Task: estimate the GGA-PBEsol result for ordered Al0.75In0.25N [Amm2, No. 38].
Answer: shear modulus (Hill average) 78.84 GPa, Young's modulus (Hill average) 204.9 GPa, energy of mixing from AlN and InN in the P42/mnm structure 68.62 meV/atom, Poisson's ratio (Hill average) 0.300, Vickers hardness (empirical estimate) 11.90 GPa and longitudinal speed of sound in a polycrystal 7.997 km/s

Q: What does PET-MAD-S 1.6 (machine-learned potential) give for ordered Mg0.5Zn0.5TlF3 [P4/mmm, No. 123]?
A: The shear modulus (Hill average) is 36.94 GPa, the Young's modulus (Hill average) is 95.85 GPa, the elastic constant C11 is 130.0 GPa, the elastic constant C12 is 51.40 GPa, the elastic constant C13 is 55.34 GPa and the elastic constant C33 is 125.5 GPa.

Q: What does PET-MAD-S 1.6 (machine-learned potential) give for VTi2Si2Ge [Cmmm, No. 65]?
A: The shear modulus (Hill average) is 41.21 GPa, the Young's modulus (Hill average) is 112.0 GPa, the Poisson's ratio (Hill average) is 0.359, the longitudinal speed of sound in a polycrystal is 5.946 km/s, the transverse speed of sound in a polycrystal is 2.785 km/s and the elastic Debye temperature is 384.1 K.

Task: estimate the HSE06 hybrid DFT result for AuNaC2 [P4/mmm, No. 123].
Answer: shear modulus (Hill average) 24.09 GPa, Young's modulus (Hill average) 61.81 GPa, elastic constant C11 39.19 GPa, elastic constant C12 10.92 GPa, elastic constant C13 3.46 GPa and elastic constant C33 522.8 GPa